Computed values

InGaAlAs3, (010)-oriented slab, ~10 Å slab cut parallel to {100} of the tetragonal parent structure, with Sb occupying the outermost As sites by HSE06@PBE -> ionization energy 4.7 eV
rhombohedral GeBi2Te4 (space group R3m, rhombohedral), nanosheet, layer number N = 1 by rev-vdW-DF2 (remark: doubtful) -> ionization energy 5.5 eV
MoTe2, sheet by HSE06 -> ionization energy 5.2 eV
monoclinic ZrO2 (space group P21/c), (001) surface, 10.4 Å film by PBE -> ionization energy 7.0 eV
trigonal ordered GaSe0.5S0.5 (space group P3m1, trigonal), nanosheet, N = 3 layers by PBE+D3(BJ) (remark: doubtful) -> ionization energy 5.6 eV
cubic aluminum nitride (AlN) (space group F-43m, cubic), (110) slab, film thickness 9.2 Å by HSE06@PBE -> ionization energy 6.6 eV; vs measured: AlN (P63mc): ionisation energy = 9.5 eV (air-exposed epitaxial film, unchanged after sputter and anneal, synchrotron ARUPS)
trigonal Al3As2Sb (space group P3m1, trigonal), (11-20) slab, film thickness 10.3 Å by SCAN -> ionization energy 5.2 eV
Sb2S3 (space group C2/m), sheet, 1 layer by LDA -> ionization energy 6.2 eV
paraguanajuatite (bismuth(III) selenide), nanosheet, N = 2 layers by r2SCAN+D4 -> ionization energy 5.8 eV
1T-tin disulfide, nanosheet, N = 2 layers by PBE+D3(BJ) -> ionization energy 6.7 eV; vs measured: SnS2 (P-3m1): ionisation energy = 6.44 eV (single crystal, 300 K, slight surface contamination, possible band bending, XPS)
rhombohedral InAlPSb (space group R3m, rhombohedral), (11-20) slab, film thickness 4.2 Å by PBEsol -> ionization energy 5.4 eV
monoclinic MgSn2O3 (space group C2/m, monoclinic), nanosheet, N = 2 layers by r2SCAN+rVV10 -> ionization energy 4.8 eV
zinc blende gallium arsenide, (110) slab, film thickness 8.0 Å by HSEsol -> ionization energy 5.4 eV; vs measured: ionisation energy = 5.4 eV (single crystal, (110) face, cleaved surface, photoelectric yield spectra)
PbSnO3 (space group Cmcm), (110) surface, 12.4 Å film by PBEsol0 -> ionization energy 6.5 eV
trigonal ordered CdS0.5Se0.5 (space group P3m1, trigonal), (11-20) slab, film thickness 6.3 Å by PBE+D3(BJ) -> ionization energy 5.9 eV
RbAlO2 (space group Pna21), (010) surface, 11.9 Å film by HSE06@PBE -> ionization energy 5.8 eV